Calculated properties

Compound & Symmetry & Case & Method & Remark & ⁶⁷Zn HFC tensor eigenvalue of least magnitude [MHz] & Middle ⁶⁷Zn A-tensor principal value (ordered by magnitude) [MHz] & ⁶⁷Zn A-tensor principal value (largest by magnitude) [MHz] \\
\hline
wurtzite ZnO & P6$_{3}$mc & copper substitutional on zinc adjacent to an interstitial hydrogen atom, charge +1, spin 1/2, about Cs symmetry, nucleus: Zn with 4 O at 1.96 to 1.98 Å, 3.37 Å from the atom with the most spin, mean of 2 alike & hybrid DFT (HSE06) & the isotropic part lacks core polarization & -1.21 & -1.77 & -2.07 \\
InGaZnO$_{4}$ & P2/m & oxygen self-interstitial, Ga and Zn ordered in rows, charge -1, spin 1/2, about Cs symmetry, nucleus: Zn with 5 O at 1.96 to 2.15 Å, 1.96 Å from the atom with the most spin, mean of 2 alike & hybrid DFT (HSE06) & this charge is never the stable one; the state is in doubt; the isotropic part lacks core polarization & -21.5 & -23.1 & -23.6 \\
diamond cubic Si & - & substitutional germanium dopant adjacent to a substitutional zinc dopant, charge -1, spin 1/2, about Cs symmetry, nucleus: Zn with 3 Si at 2.35 Å and 1 Ge at 2.55 Å, part of the defect, 2.55 Å from the atom with the most spin & hybrid DFT (HSE06) & sensitive to the k-mesh; the isotropic part lacks core polarization & 8.39 & -20.5 & -20.9 \\